{"compound": "YSc2Al2N5", "space_group": "Imm2", "method": "r2SCAN+rVV10+SOC", "volume [A^3/atom]": 10.9}
{"compound": "BaCaTi2O6", "space_group": "Fm-3m", "system": "(111) biaxial strain, ε = +0.75%", "method": "rigid-ion Morse (force field)", "strain-induced change in total energy [meV atom⁻¹]": 1.589, "average in-plane stress (σxx + σyy)/2 (tensile > 0) [GPa]": 2.757}
{"compound": "SiGe5N8", "space_group": "Pm", "system": "+3% biaxial strain in the (001) plane, other dimensions held", "method": "BLYP", "calculated bandgap energy [eV]": 1.91}
{"compound": "Bi2Sb2Se3Te3", "space_group": "Cm", "method": "vdW-DF-C09", "calculated bandgap energy [eV]": 0.20}
{"compound": "Hg2BrI", "space_group": "I4mm", "method": "rev-vdW-DF2", "enthalpy of formation [eV atom⁻¹]": -0.50}
{"compound": "AlSc4N5", "space_group": "R-3m", "system": "(0001) biaxial strain, ε = +1%", "method": "r2SCAN", "strain-induced change in total energy [meV atom⁻¹]": 3.507, "average in-plane stress (σxx + σyy)/2 (tensile > 0) [GPa]": 5.136}
{"compound": "RuCo3Si4", "space_group": "R3", "system": "+1% biaxial strain in the (0001) plane", "method": "r2SCAN+rVV10", "calculated bandgap energy [eV]": 0.00}
{"compound": "TaNbC2", "space_group": "P-6m2", "method": "PET-OMat-S (machine-learned potential)", "remark": "without LO-TO splitting", "highest optical phonon frequency at Γ [cm⁻¹]": 651}
{"compound": "Cs2Cd2Cl3Br3", "space_group": "P-6m2", "system": "(10-10) biaxial strain, ε = +2%", "method": "PBE", "volume [A^3/atom]": 36.1}
{"compound": "P-AuBr", "system": "-4.5% uniaxial deformation along [100], cell otherwise fixed", "method": "PBE0@PBE", "calculated Eg (direct) [eV]": 3.027}
{"compound": "ThTe2I2", "system": "ultrathin sheet", "method": "r2SCAN", "ionisation energy [eV]": 5.73}
{"compound": "Sn2GeSe6", "space_group": "P-31m", "method": "LDA", "enthalpy of formation [eV atom⁻¹]": -0.25}